formula  space group  system  functional  remark  electron effective mass [electron masses]
K2Rb2TeSe  Imma  -  DFT (PBEsol)  -  0.30
TiSi2C3  Cmc21  -  r2SCAN meta-GGA  -  1.35
VLi₃O₄  P2/c, No. 13  -  DFT-LDA  -  3.23
Sc₂Ge₂O₇  C2/c, No. 15  keeping the Al₂Ge₂O₇ lattice  DFT (PBEsol)  -  0.57
C₈H₆S₂  P2₁/c, No. 14  +1.5% strain applied along the [001] axis  HSE06+D3  -  2.62
CTe2  Pnma  -  r2SCAN+D3(BJ)  -  0.87
Ta₂SrBa₂O₈  R3̄m, No. 166  keeping the Ba₂SrV₂O₈ lattice  r2SCAN meta-GGA  -  0.45
C₃H₁₂AlN  R3m, No. 160  at 3 GPa  SCAN+rVV10  doubtful  1.77
H₄Pb₂CuO₄Br₂  P4mm, No. 99  -  DFT (PBEsol)  doubtful: the gap is so narrow that the bands may be inverted  0.78
In2GaAlP4  R3m  -1.6% biaxial strain in the (0001) plane  r2SCAN meta-GGA  -  0.14
K₂O  P4₂/mnm, No. 136  -  rev-vdW-DF2  -  0.35
C8H18N4O6  P21/c  at 2 GPa  r2SCAN+D3(BJ)  doubtful: the result may have an error that comes from the set-up or the analysis  5.85
YLaO₃  R3̄, No. 148  -  HSE06 hybrid DFT  -  0.55
C₂H₈ZnN₂O₄Te₂  P2₁/c, No. 14  at 8 GPa  HLE16  -  1.29
PbZn2O3  Immm  -  HSE06 hybrid DFT  -  0.81
beta-O  R3̄m, No. 166  -  rev-vdW-DF2  -  3.05